Simulation summary

We ran BEEF-vdW on the neutral antimony vacancy (V_Sb) in SrCu2SnSb2 (P-3m1, No. 164) (periodic cell with 24 atoms) and found that its density of electronic states g(E) within roughly 0.4 eV on either side of the Fermi level is 0.392 states/eV per atom. We ran OFR2 on the CaRuCoAs2 (1 0 0) surface (I-4m2, No. 119) (7.9 Å thick) and found that its workfunction is 4.2 eV. When the Nb2RhAu2 (0 0 1) surface (Immm, No. 71) (14.3 Å thick) is calculated with PBEsol+DMFT, the highest long-lived on-site d-electron moment in the paramagnetic (PM) phase is 0.206 μ_B, the largest instantaneous d-shell magnetic moment is 1.772 μ_B and the m*/m_band is 1.158. When Ga substituting for Ge (site 1 of 2) in Fe2AlGe (Pm-3m) (1 in 8) is calculated with DFT (r2SCAN) (remark: doubtful: the cells may be in different spin or electronic states, so their differences needn't come from the stated change), the substitution energy is -0.5 eV. When the neutral hydrogen interstitial (H_i) in KNa2Cu3P2 (R-3m, No. 166) (relative to the pure elements, supercell of 32 atoms) is calculated with DFT (r2SCAN), the ΔE_f is 0.8 eV. We ran SOGGA on Cu substituting for Ni (next to 4 B, 6 Co, 1 Fe and 4 Ni) in FeCo4Ni3B4 (Amm2) (1 in 9) (remark: doubtful) and found that its density of electronic states g(E) within roughly 0.4 eV on either side of the Fermi level is 0.872 states/eV per atom, its spin polarisation in the vicinity of the Fermi level is -16.76 %, its total spin magnetic moment of the cell is 10.42 μ_B and its maximum atom-resolved spin moment is 1.942 μ_B. When an atomically thin sheet of VTeSe4 (C2/m, No. 12) (1-layer) is calculated with PBEsol+DMFT, the highest long-lived on-site d-electron moment in the paramagnetic (PM) phase is 1.439 μ_B, the largest instantaneous d-shell magnetic moment is 2.176 μ_B and the m*/m_band is 2.468. When Ge (P43212) is calculated with hybrid DFT (HSE06), the calculated largest energy gap near the Fermi level is 0.969 eV and the calculated E_gap (HOMO-LUMO) is 0.969 eV. We ran SevenNet-0 (machine-learned potential) on PtPdTe2Se2 (Pc, No. 7) and found that its atomic volume is 23 Å³/atom. We ran DFT (PBEsol) on the (100) surface of BeCd3S4 (I-42m) (8.4 Å film) and found that its ionization potential (IP) is 6.1 eV. We ran RPA@r2SCAN on La2YB6 (R-3m) (remark: doubtful: it includes the strain energy of another functional's geometry) and found that its E_mix (ref. YB2 and LaB2, both P6/mmm) is 35.04 meV atom⁻¹. When LaCo2Pt2Si (Cmmm, No. 65) is calculated with DFT (LDA), the density of electronic states g(E) within roughly 0.4 eV on either side of the Fermi level is 0.975 states/eV per atom, the spin polarisation in the vicinity of the Fermi level is -46.03 % and the maximum atom-resolved spin moment is 0.843 μ_B.